First-principles data

We ran r²SCAN on Pd2Al3 (P-3m1) (D513 structure, in tension along [2-1-10], other stresses relaxed) and found that its true tensile stress (at 1% tensile strain) is 1.88 GPa, its true tensile stress (at 2.5% tensile strain) is 4.58 GPa, its true tensile stress (at 5% tensile strain) is 8.72 GPa, its true tensile stress (at 7.5% tensile strain) is 12.4 GPa, its true tensile stress (at 10% tensile strain) is 15.6 GPa and its true tensile stress (at 12.5% tensile strain) is 18.0 GPa.
We ran PBEsol (partly with r²SCAN force constants) + T-matrix and Boltzmann transport on Ga-site Re in hexagonal gallium nitride (q = +2, S = 2/2, n_def = 1×10²⁰ cm⁻³, without phonon–carrier scattering, orientational average) (remark: the same calculation in r2SCAN missed its lab check on dopants that give free carriers; the defect's scattering is probably a little low; leaves out scattering by the defect's spin or reorientation; from a small supercell, whose images affect the defect strongly) and found that its lattice thermal conductivity at 300 K (with only the defect's force-constant change) is 140 W/(m K).
We ran RPBE on r²SCAN geometries on Mg on Ru's site in amorphous Ru72B28 (mean over sites) (remark: not checked against measurements; a learned potential made the glass; some hops differ from the host atom's; only 1 site gave a value; sites were chosen for an easy hop of the host's atom) and found that its binding energy to a neighbouring Ru vacancy (positive if they attract) is 0.22 eV.
When a single Ir adatom at a triangular-microfacet step edge (B step) on the (111) face of Pd is calculated with r²SCAN+rVV10 (remark: the adatom is metastable, as it's lower once it enters or rearranges the surface; the slab's magnetism may be an artefact), the energy at the step's foot relative to the terrace is -1.296 eV.
When CN adlayer on Al-terminated Ni2Al3(10-11) (periodic surface cell of 1.21 square nanometres) is calculated with rev-vdW-DF2 (remark: the surface itself rearranges; may be far too high, as forms that rebuild the surface were set aside), the work function (10.8 per nm²) is 7.14 eV.
We ran RPBE//r²SCAN+rVV10 on the etch step (*Si)2CF2 + F(g) → (*Si)CF3 + *Si• (F• breaking the C-Si back bond, from the C side; once the site has reacted with 1 F2; C in place of the reacting Si atom) on F-terminated Si(100)-(2×1), one F per dimer atom (in-plane supercell area: 1.18 nm2) (remark: not checked against measurements; its electronic state is in doubt) and found that its reaction energy (from the separated reactants to the product) is -2.43 eV.
When Al-site vanadium in α-alumina (charge 0, spin 1, about C3 symmetry, nucleus: Al with 6 O at 1.85 to 1.97 Å, 3.52 Å from the atom with the most spin, mean of 6 alike) is calculated with DD-PBE0 on HSE06 geometries (remark: the isotropic part lacks core polarization), the isotropic ²⁷Al hyperfine coupling a is 2.79 MHz and the axial ²⁷Al hyperfine coupling b (A∥ = a + 2b) is 0.60 MHz.
We ran r²SCAN molecular dynamics on one impact of a neutral 25 eV Br atom on β-phase Si3N4(0001), clean and reconstructed (perpendicular impact, aimed 1.78 Å laterally from a N atom lying 0.8 Å beneath the top and 0.46 Å from a Si atom 1.9 Å beneath the top, 0 K slab) (remark: not checked against measurements; a longer run might end differently; one trajectory, not a mean) and found that its relaxed depth of the Br that stays (below the host's highest atom, negative above it) is -1.9 Å, its number of the slab's bonds left broken (between the atoms that remain, after relaxing) is 1 and its number of new bonds in the slab (between the atoms that remain, after relaxing) is 0.00.
When O-site C next to Zr-site Sr in monoclinic zirconia (charge -1, spin 1/2, on the O site with 3 Zr at a mean 2.09 Å, about C1 symmetry, nucleus: O with 3 Zr at 2.04 to 2.16 Å, 2.73 Å from the atom with the most spin) is calculated with r²SCAN on HSE06 geometries (remark: the sign means little, as η is near 1), the quadrupole coupling eQVzz/h of ¹⁷O is 0.38 MHz.
We ran r²SCAN ΔSCF on r²SCAN+rVV10 geometries on an F atom (bonded to C; one of 2 alike) of intact adsorbed CF2 on clean (10-10) surface of AlN (at a coverage of 1.08/nm²) (remark: not checked against measurements; at best metastable, as a reacted form is lower) and found that its core-level F 1s binding-energy shift (relative to F bonded to C in gaseous CF2) is -4.81 eV, its initial-state part of the F 1s shift (relative to F bonded to C in gaseous CF2) is -2.69 eV and its final-state (screening) part of the F 1s shift (relative to F bonded to C in gaseous CF2) is -2.12 eV.
We ran DD-PBE0 on HSE06 geometries on Mg-site Na next to Mg-site Ti in magnesium oxide (MgO) (#225) (charge 0, spin 1/2, about Cs symmetry, nucleus: Ti with 6 O at 1.98 to 2.12 Å, part of the defect and with the most spin) (remark: transition-metal guests' couplings missed their lab check; the orbital term is left out, and may be large) and found that its axial ⁴⁷Ti hyperfine coupling b (A∥ = a + 2b) is 17.9 MHz.
When Ge-site Ir in rutile germanium dioxide (charge +1, spin 1, about D2h symmetry, nucleus: Ir with 6 O at 1.92 to 1.93 Å, part of the defect and with the most spin) is calculated with HSE06 (remark: transition-metal guests' couplings missed their lab check; much of the isotropic part may be the PAW potential's error; the PAW potential made test molecules' isotropic parts too large; the orbital term is left out, and may be large; the isotropic part lacks core polarization; in a test radical the isotropic part was over 25% off the all-electron value), the principal ¹⁹³Ir hyperfine value (smallest in size) is -59.3 MHz, the principal ¹⁹³Ir hyperfine value (middle in size) is -90.7 MHz and the principal ¹⁹³Ir hyperfine value (largest in size) is -91.3 MHz.
When one NH3 molecule in Si40O70 model of amorphous SiOₓ with x = 1.75 (lowest-energy site in one cell, centered 2.49 Å from the nearest atom of the pristine glass, shortest contact H–O 2.21 Å) is calculated with PBE0-D3(BJ) on r²SCAN+rVV10 geometries (remark: not checked against measurements; the glass is a bond-switching model), the solution energy (from the free gas, negative if bound) is -0.65 eV.
When the gas-phase formation of Ta(CH3O)(CH3)3Cl and HCl from Ta(CH3)3Cl2 and CH3OH by protonolysis is calculated with PW6B95-D3(BJ)//ωB97X-D3(BJ) (remark: the same calculation in ωB97M-V missed its lab check on activation energies), the activation enthalpy at 298 K (from separated reactants, singlet path) is 20.4 kJ/mol.
When Nb on Hf's site next to S on O's site in monoclinic HfO2 (P21/c) (in its lowest form at each charge) is calculated with r²SCAN (remark: not checked against measurements), the relaxation volume (charge -1, Fermi level at the valence band top) is 5.3 Å³ and the relaxation volume (charge -1, Fermi level at the conduction band bottom) is 4.5 Å³.
When a pair of neutral Lu and Re atoms in vacuum (lowest-lying state found, unrestricted orbitals) is calculated with scalar-relativistic CCSD(T) (remark: less sure, as one determinant describes the pair poorly; unlike r2SCAN's), the net number of unpaired spins (2.2 Å apart) is 2.
We ran HSE06 (relaxed in HSE06) + transition-state theory with r²SCAN prefactors on interstitial H in amorphous Sn-Zn oxide (Sn:Zn = 1:1) (mean over sites) (remark: a learned potential made the glass; not checked against measurements; in r2SCAN it would probably ionise first at some sites) and found that its log10 of the lowest-barrier hop's rate per second (charge -1, H moves among the metals, at 100 °C) is 0.5, its log10 of the lowest-barrier hop's rate per second (charge -1, H moves among the metals, at 250 °C) is 4.1 and its log10 of the lowest-barrier hop's rate per second (charge -1, H moves among the metals, at 400 °C) is 6.1.
We ran r²SCAN on an O atom (bonded to 2 In and 2 Ga; 3.40 Å from the defect) at interstitial H (charge +1; as a hydroxyl; nearest metals Ga at 2.3 Å, Ga at 2.5 Å, Ga at 2.6 Å, In at 2.8 Å and In at 2.9 Å) in amorphous In-Ga mixed oxide with a molar In-to-Ga ratio of 1:2 (remark: such values missed their lab check; a learned potential made the glass) and found that its quadrupole coupling C_Q of ¹⁷O is 1.59 MHz and its field-gradient asymmetry η is 0.29.
When the fourth intermediate in the aqueous cleavage of the Si-N bond of Si(NH2)3-NHBH2 (a cluster model of SiBN) by water (helped by H3PO4) (3 further explicit waters, etchant at 1 mol/L, associative path; at this point: adduct) is calculated with ωB97M-V/SMD//B3LYP-D4, the Si-N Wiberg bond order (bond to the leaving group) is 0.60, the intrinsic atomic orbital charge on the central Si is 1.73 e and the intrinsic atomic orbital charge on the leaving N is -0.91 e.
We ran RPBE on rescaled r²SCAN geometries on S trapped at a vacancy in Pt (Fm-3m) (S next to 8 Pt) (remark: not checked against measurements; run without spin, though r2SCAN would give the crystal moments; the small cell strains the interstitial, raising its energy) and found that its binding energy of interstitial S to the vacancy (positive if they attract, without zero-point energy) is 1.80 eV and its binding energy of interstitial S to the vacancy (positive if they attract, with zero-point energy from r2SCAN) is 1.84 eV.
When the elementary step H2O2* → OOH* + H* on Cl-covered Rh(111) with 6.0 preadsorbed Cl atoms per nm² (periodic surface cell of 1.01 square nanometres) is calculated with harmonic transition-state theory on optB88-vdW//rev-vdW-DF2 (remark: the same calculation in rev-vdW-DF2 missed its lab check on clean surfaces' barriers; any barrier to entering the layer is left out), the log10 of the reaction probability per collision from the gas (300 °C, if the layer doesn't block it) is -2.6.
When a Ga atom (bonded to 5 O; 3.91 Å from the defect) at an O vacancy (charge 0; the missing O was bonded to 1 In and 3 Ga; nearest metals Ga at 1.5 Å, Ga at 2.0 Å, Ga at 2.4 Å, In at 2.5 Å and Ga at 3.2 Å) in amorphous 1:4:1 indium-gallium-zinc oxide is calculated with HSE06 on r²SCAN geometries (remark: such values missed their lab check; a learned potential made the glass), the quadrupole coupling C_Q of ⁷¹Ga is -16.1 MHz.
We ran DD-RSH-CAM on Ba-site Mo in tetragonal perovskite barium titanate (remark: the perfect host is probably unstable at 0 K) and found that its classical barrier to nonradiative capture (electron capture at charge +4) is 0.18 eV.
We ran BEEF-vdW on rescaled rev-vdW-DF2 geometries on bulkward diffusion of B at Ni(100) (ferromagnetic) (1.8 × 10¹⁴ B atoms/cm², from the preferred adsorption site to the preferred site up to 2.15 Å below the surface) (remark: not checked against measurements) and found that its overall barrier (without zero-point energy) is 0.80 eV.